PBEsol run on zinc metagermanate (ZnGeO₃) (R32, No. 155), using the NiGeO₃ cell parameters finished: K0 = 236 GPa
MACE-MPA-0 (machine-learned potential) run on CaNi₂AlGa (I4̄m2, No. 119) finished: K0 = 76 GPa
MACE-MPA-0 (machine-learned potential) run on Mg₂ScTaO₆ (R3, No. 146) finished: K0 = 157 GPa
r2SCAN run on Mn6FeInO2 (Fm-3m) finished: K0 = 65 GPa